According to rev-vdW-DF2, Sc2Ge2Te5 (P-3m1) (+3% strain along [1-100], no Poisson relaxation) has a nearest-neighbor distance averaged over all atoms of 2.929 Å, a shortest Te–X distance (X in the first shell) of 2.852 Å and a longest center-to-vertex distance in the Te coordination polyhedron of 3.127 Å.